[HSE] IrIn2 (Fm-3m): D(E) averaged from about 0.2 eV below to about 0.2 eV above EF = 0.420 states/eV per atom, average electron speed at the Fermi level = 9.902 10⁵ m/s
[DFT-LDA] ordered Rb0.5Li0.5Br (Immm), neutral Li_i defect, relative to the pure elements, supercell of 40 atoms (remark: doubtful: it includes the strain energy of another functional's geometry): E_form = 0.59 eV
[PET-OMat-S (machine-learned potential)] SrCaSi4 (I-4m2), Zr substituting for Ca, 1 in 5: energy of substitution = 0.95 eV
[rVV10] ordered MoS0.5SeTe0.5 (Pmn21), neutral V_Te defect, relative to the pure elements, supercell of 24 atoms: E_form = 1.94 eV
[r²SCAN] Rb3NaRu2O8 (P-3m1), neutral Na interstitial, 28-atom cell: M_tot per cell = 7 μB, maximum spin magnetic moment on a single atom = 0.905 μB
[r²SCAN+SOC] TiNbMoGa (P4mm), neutral Nb_Ti defect, relative to the pure elements, supercell of 32 atoms (remark: doubtful: it includes the strain energy of another functional's geometry): E_form = 0.47 eV
[EAM (force field)] Zr3Fe2Cu (P4/mmm): cell volume per atom = 15.8 A^3/atom
[HSE] IrRh8 (001) (I4/mmm), t_film = 7.6 Å (remark: doubtful: it includes the strain energy of another functional's geometry): surface energy γ = 2.93 J/m²
[PET-OMat-S (machine-learned potential)] Mg4IrPtSi2 (P-6m2): C44 = 65.51 GPa, ν (Hill average) = 0.223, polycrystalline longitudinal elastic wave velocity vl = 5.380 km/s, vt (polycrystal) = 3.213 km/s, Debye temperature ΘD from the average sound velocity = 411.3 K
[MACE-MPA-0 (machine-learned potential)] Mg4Pt2GaSi (P-6m2), neutral V_Pt defect (next to 3 Ga), relative to the pure elements, supercell of 32 atoms: E_form = 3.67 eV
[DFT-LDA] WSiC2 (R3m), neutral V_W defect, relative to the pure elements, supercell of 28 atoms (remark: doubtful: it includes the strain energy of another functional's geometry): E_form = 3.12 eV
[r²SCAN] Zr4MoIn3 (P4/mmm), neutral V_In defect (13-fold site), 32 atoms per supercell: D(E) averaged from about 0.4 eV below to about 0.4 eV above EF = 0.602 states/eV per atom
[HISS+SOC] Sc2In3GaN6 (100) (C2/m), t_film = 14.4 Å: theoretical energy band gap = 0.44 eV
[DD-r²SCANH] Li4RuH6 (R-3c), neutral V_H defect, 44 atoms per supercell: theoretical largest eigenvalue gap in the neighborhood of the Fermi level = 2.732 eV, theoretical occupied-unoccupied gap = 2.732 eV, M_tot per cell = 1 μB, maximum spin magnetic moment on a single atom = 0.186 μB
[HSE] A15 Nb3In, Li_In defect, 1 out of 8: D(E) averaged from about 0.4 eV below to about 0.4 eV above EF = 1.000 states/eV per atom
[HSE] tetragonal silver indium sulfide, Zn_In defect, 1 out of 8 (remark: doubtful: it includes the strain energy of another functional's geometry): energy of substitution = 1.18 eV
[r²SCAN] ordered In0.2Ga0.6Al0.2Sb (010) (Cm), t_film = 8.8 Å: theoretical energy band gap = 0.93 eV
[HSEsol] ordered PdSe0.5S0.5 (P42): theoretical energy band gap = 0.49 eV
[DFT-LDA] Sc2PdGa3 (P63/mmc), (10-10) surface, 13.7 Å film: electron work function = 3.34 eV
[r²SCAN] MnGaB (110) (Cmmm), t_film = 8.3 Å: surface energy γ = 1.73 J/m²
[SOGGA11] Sr2ZnGa4Ge3 (P-4m2), neutral V_Ga defect (site 3 of 3), 30 atoms per supercell: D(E) averaged from about 0.4 eV below to about 0.4 eV above EF = 0.287 states/eV per atom
[rVV10] Nb4GeSe8 (P-1), neutral Se vacancy (site 1 of 4), 26-atom cell: D(E) averaged from about 0.4 eV below to about 0.4 eV above EF = 0.451 states/eV per atom
[r²SCAN+D3(BJ)] ZrI3 (P63/mcm), Te substituting for I, 16.7% Te: theoretical occupied-unoccupied gap = 0.000 eV
[r²SCAN+D3(BJ)] CaMg3Zn (P21/m), (010) surface, 8.5 Å film: electron work function = 3.37 eV